hcp Ru(0001) / 7 atomic planes of hcp Ti(0001) / hcp Ru(0001) junction, bottom/middle/top, surface cell ratio 16:13:16, ε_max = 1.5%, in-plane rotation of close-packed rows between adjacent crystals 14° (lower interface), 14° (upper interface); r²SCAN + Landauer transport (remark: this method missed its lab check on sharp joins of pure metals; an idealized interface); areal resistance: 2.71 fΩ m²; average electron reflection coefficient: 82.0 %; area-normalized Landauer conductance: 0.3023 ×10¹⁵ S/m²
Σ3 (552)/(112) asymmetric tilt boundary about [1-10] in CsCl-type IrAl; r²SCAN + Landauer transport (remark: this method missed its lab check on pure metals' clean boundaries; may not be converged); areal resistance: 7.05 fΩ m²; 1 − T̄ for electrons incident from the (552) grain (T̄ = mean transmission probability): 68.7 %; 1 − T̄ for electrons incident from the (112) grain (T̄ = mean transmission probability): 68.6 %; area-normalized Landauer conductance: 0.09730 ×10¹⁵ S/m²